{"formula": "AuRh3", "sg": "P-6m2", "xc": "rSCAN", "calculated band-gap energy [eV]": 0.0}
{"formula": "CuAgCoBr4", "sg": "I-4", "xc": "SOGGA", "remark": "without LO-TO splitting", "ω_max(Γ) [cm⁻¹]": 244}
{"formula": "In4GaSb5", "sg": "Imm2", "xc": "DFT (r2SCAN)", "lowest zone-center optical phonon frequency (negative if imaginary) [cm⁻¹]": 37.74}
{"formula": "SrAg2SiS3Se", "sg": "P1", "xc": "hybrid DFT (HSE06)", "V/N [Å³ per atom]": 23}
{"formula": "NbMo2", "sg": "Cmcm", "xc": "PET-OMAD-S (machine-learned potential)", "V/N [Å³ per atom]": 16}
{"formula": "ZrPtSn", "sg": "F-43m", "case": "+1.5% uniaxial strain along [001]", "xc": "hybrid DFT (HSE06)", "calculated Eg^dir [eV]": 2.117, "E_strain [meV atom⁻¹]": 2.428, "tension-positive uniaxial stress [GPa]": 2.450}
{"formula": "AlB4P3As2", "sg": "R3m", "case": "at 1.5 GPa", "xc": "hybrid DFT (HSE06)", "calculated Eg^dir [eV]": 2.511}
{"formula": "KLiO", "sg": "P4/nmm", "xc": "hybrid DFT (HSE06)", "remark": "without LO-TO splitting", "ω_max(Γ) [cm⁻¹]": 563}
{"formula": "Hf3NbBi2P2", "sg": "P3m1", "xc": "hybrid DFT (HSE06)", "formation enthalpy [eV per atom]": -0.8}
{"formula": "Ti2CN", "sg": "I4_1/amd", "xc": "hybrid DFT (HSE06)", "V/N [Å³ per atom]": 10}
{"formula": "RbAlC2O6", "sg": "R-3", "xc": "DFT-PBEsol", "formation enthalpy [eV per atom]": -2.0}
{"formula": "Ag10InSn", "sg": "C2/m", "case": "+1.5% biaxial strain in the (001) plane", "xc": "DFT (r2SCAN)", "distance from Sn to its farthest first-shell neighbor [Å]": 3.046, "(001) out-of-plane strain [%]": -2.596}